Simulation summary

With HSE06, we obtain for CsAg2Cl2I (P21/m) a heat of formation of -1.07 eV atom⁻¹.

With PBEsol, we obtain for Mo3AlGa2Sb3 (Fmm2, No. 42) ((100) biaxial strain, ε∥ = -2.4%, ε⊥ = 0) (remark: without LO-TO splitting) an ω_max(Γ) of 356 1/cm.